a-InGaO (In:Ga = 1:5), O atom (bonded to 3 Ga; 3.85 Å from the defect) at interstitial H (charge -1; as a hydroxyl; nearest metals Ga at 2.4 Å, In at 2.6 Å, Ga at 2.6 Å, Ga at 2.9 Å and In at 3.2 Å)
functional: LAK on r2SCAN geometries
remark: such values missed their lab check; a learned potential made the glass; metals trap two of the electrons, and in HSE06 such forms are almost never as stable as charge +1; includes a lasting rearrangement of the glass
electric quadrupole coupling constant C_Q of the O-17 nucleus: 6.38 MHz

a-InZnO (In:Zn = 2:1), O atom (bonded to 3 In and 1 Zn; 2.80 Å from the defect) at an O vacancy (charge +2; the missing O was bonded to 3 In; nearest metals In at 2.0 Å, In at 2.5 Å, In at 3.4 Å, In at 3.5 Å and In at 3.7 Å)
functional: HSE06 on r2SCAN geometries
remark: such values missed their lab check; a learned potential made the glass
electric quadrupole coupling constant C_Q of the O-17 nucleus: 2.77 MHz

a-In–Ga–Zn–O with cation ratio In:Ga:Zn = 1:1:2, O atom (bonded to 2 In, 1 Ga and 1 Zn; to 1 In, 1 Ga and 1 Zn without the defect; 2.88 Å from the defect) at an O vacancy (charge 0; the missing O was bonded to 1 In, 1 Ga and 2 Zn; nearest metals Ga at 1.6 Å, In at 1.6 Å, Zn at 2.7 Å, Zn at 2.9 Å and Ga at 3.1 Å)
functional: LAK on r2SCAN geometries
remark: such values missed their lab check; a learned potential made the glass
electric quadrupole coupling constant C_Q of the O-17 nucleus: 1.58 MHz

amorphous In-Ga-Zn oxide (In:Ga:Zn = 5:1:3), O atom (bonded to 4 In at 2.14 to 2.29 Å), defect-free, quenched sample 5
functional: r2SCAN with semicore states
remark: such values missed their lab check; a learned potential made the glass; the sign means little, as η is near 1
electric quadrupole coupling constant C_Q of the O-17 nucleus: 3.77 MHz

a-GaZnO (Ga:Zn = 1:5), O atom (bonded to 1 Ga and 2 Zn at 1.81 to 1.96 Å), defect-free, quenched sample 4
functional: LAK on r2SCAN geometries
remark: such values missed their lab check; a learned potential made the glass
electric quadrupole coupling constant C_Q of the O-17 nucleus: 4.30 MHz

amorphous In-Ga-Zn oxide (In:Ga:Zn = 2:3:1), O atom (bonded to 2 Ga and 1 Zn at 1.80 to 2.37 Å), defect-free, quenched sample 3
functional: r2SCAN with semicore states
remark: such values missed their lab check; a learned potential made the glass; the sign means little, as η is near 1
electric quadrupole coupling constant C_Q of the O-17 nucleus: -3.58 MHz

a-GaZnO (Ga:Zn = 5:1), O atom (bonded to 3 Ga and 1 Zn at 1.90 to 2.13 Å), defect-free, quenched sample 7
functional: r2SCAN with semicore states
remark: such values missed their lab check; a learned potential made the glass; the sign means little, as η is near 1
electric quadrupole coupling constant C_Q of the O-17 nucleus: -2.29 MHz

amorphous Ga-Zn oxide (Ga:Zn = 2:1), O atom (bonded to 3 Ga; 2.47 Å from the defect) at interstitial H (charge -1; as a hydroxyl; nearest metals Ga at 2.4 Å, Zn at 2.5 Å, Zn at 3.1 Å, Ga at 3.1 Å and Zn at 3.2 Å)
functional: LAK on r2SCAN geometries
remark: such values missed their lab check; a learned potential made the glass; it may ionize in a larger cell; metals trap two of the electrons
electric quadrupole coupling constant C_Q of the O-17 nucleus: 5.46 MHz